According to transition-state theory on r2SCAN+rVV10 with PBEsol's prefactor, a single Cu adatom on Ru(0001) with Pb in a quarter of its top layer (remark: not checked against measurements; the slab's magnetism may be an artefact; the added element's arrangement is assumed; the prefactor is assumed, and may be tenfold off) has a single-path rate of place exchange between adatom and surface atom at 25 °C of 7.7e-08 s⁻¹, a single-path rate of place exchange between adatom and surface atom at 100 °C of 0.00075 s⁻¹, a single-path rate of place exchange between adatom and surface atom at 250 °C of 26 s⁻¹ and a single-path rate of place exchange between adatom and surface atom at 400 °C of 8700 s⁻¹.

According to transition-state theory on RPBE with r2SCAN+rVV10's prefactor, a single Mo adatom on W(110) with Mg in a quarter of its top layer (remark: not checked against measurements; the added element's arrangement is assumed; the prefactor is assumed, and may be tenfold off) has a single-path rate of place exchange between adatom and surface atom at 25 °C of 3.2e-24 s⁻¹, a single-path rate of place exchange between adatom and surface atom at 100 °C of 7.6e-17 s⁻¹, a single-path rate of place exchange between adatom and surface atom at 250 °C of 1.9e-08 s⁻¹ and a single-path rate of place exchange between adatom and surface atom at 400 °C of 0.00089 s⁻¹.

At the transition-state theory on PBEsol with r2SCAN+rVV10's prefactor level, a single Cu adatom on Cu(100) with Ag in a quarter of its top layer (remark: not checked against measurements; the added element's arrangement is assumed; the prefactor is assumed, and may be tenfold off) shows a single-path rate of place exchange between adatom and surface atom at 25 °C of 460 s⁻¹, a single-path rate of place exchange between adatom and surface atom at 100 °C of 48000 s⁻¹, a single-path rate of place exchange between adatom and surface atom at 250 °C of 9.6e+06 s⁻¹ and a single-path rate of place exchange between adatom and surface atom at 400 °C of 1.8e+08 s⁻¹.

According to transition-state theory on PBEsol with r2SCAN+rVV10's prefactor, a molybdenum adatom on aluminum (111) (remark: the same calculation in r2SCAN+rVV10 missed its lab check on barriers; functionals disagree on its spin; the prefactor is assumed, and may be tenfold off; only a scale, as the barrier is under 3 kT) has a single-path rate of place exchange between adatom and surface atom at 250 °C of 3.1e+11 s⁻¹ and a single-path rate of place exchange between adatom and surface atom at 400 °C of 5.3e+11 s⁻¹.

At the transition-state theory on PBEsol level, a single Cu adatom on a 1-ML pseudomorphic Cu film on Ta(110) (remark: not checked against measurements; the adatom is metastable, as it's lower once it enters or rearranges the surface; the adatom is partly embedded, or the surface buckles under it; the added element's arrangement is assumed; the prefactor is assumed, and may be tenfold off; only a scale, as the barrier is under 3 kT) shows a single-path rate of place exchange between adatom and surface atom at 25 °C of 3.9e+11 s⁻¹, a single-path rate of place exchange between adatom and surface atom at 100 °C of 8.5e+11 s⁻¹, a single-path rate of place exchange between adatom and surface atom at 250 °C of 2.3e+12 s⁻¹ and a single-path rate of place exchange between adatom and surface atom at 400 °C of 4.1e+12 s⁻¹.

At the transition-state theory on PBEsol level, a single Pd adatom on Pd(100) (remark: the same calculation in r2SCAN+rVV10 missed its lab check on barriers; the prefactor is assumed, and may be tenfold off) shows a single-path rate of place exchange between adatom and surface atom at 25 °C of 0.00047 s⁻¹, a single-path rate of place exchange between adatom and surface atom at 100 °C of 0.69 s⁻¹, a single-path rate of place exchange between adatom and surface atom at 250 °C of 2900 s⁻¹ and a single-path rate of place exchange between adatom and surface atom at 400 °C of 290000 s⁻¹.

At the transition-state theory on r2SCAN+rVV10 level, a single Ir adatom on Ir(111) with 25% of the surface-layer atoms replaced by Au (remark: not checked against measurements; the added element's arrangement is assumed; the prefactor is assumed, and may be tenfold off) shows a single-path rate of place exchange between adatom and surface atom at 25 °C of 3.7e-11 s⁻¹, a single-path rate of place exchange between adatom and surface atom at 100 °C of 1.5e-06 s⁻¹, a single-path rate of place exchange between adatom and surface atom at 250 °C of 0.25 s⁻¹ and a single-path rate of place exchange between adatom and surface atom at 400 °C of 200 s⁻¹.

At the transition-state theory on PBEsol with r2SCAN+rVV10's prefactor level, a lone W adatom on the In-alloyed Mo(110) surface, with In in 25% of top-layer sites (remark: not checked against measurements; the added element's arrangement is assumed; the prefactor is assumed, and may be tenfold off) shows a single-path rate of place exchange between adatom and surface atom at 25 °C of 2.3e-27 s⁻¹, a single-path rate of place exchange between adatom and surface atom at 100 °C of 2.1e-19 s⁻¹, a single-path rate of place exchange between adatom and surface atom at 250 °C of 2.4e-10 s⁻¹ and a single-path rate of place exchange between adatom and surface atom at 400 °C of 2.6e-05 s⁻¹.

According to transition-state theory on r2SCAN+rVV10 with RPBE's prefactor, a lone Mo adatom on the Zn-alloyed Co(0001) surface, with Zn in 25% of top-layer sites (remark: not checked against measurements; the added element's arrangement is assumed; the prefactor is assumed, and may be tenfold off) has a single-path rate of place exchange between adatom and surface atom at 25 °C of 3.7e-08 s⁻¹, a single-path rate of place exchange between adatom and surface atom at 100 °C of 0.00049 s⁻¹, a single-path rate of place exchange between adatom and surface atom at 250 °C of 25 s⁻¹ and a single-path rate of place exchange between adatom and surface atom at 400 °C of 9900 s⁻¹.

At the transition-state theory on PBEsol with r2SCAN+rVV10's prefactor level, a ruthenium adatom on platinum (100) (remark: the same calculation in r2SCAN+rVV10 missed its lab check on barriers; the prefactor is assumed, and may be tenfold off) shows a single-path rate of place exchange between adatom and surface atom at 25 °C of 2.5e+07 s⁻¹, a single-path rate of place exchange between adatom and surface atom at 100 °C of 2.6e+08 s⁻¹, a single-path rate of place exchange between adatom and surface atom at 250 °C of 3.9e+09 s⁻¹ and a single-path rate of place exchange between adatom and surface atom at 400 °C of 1.7e+10 s⁻¹.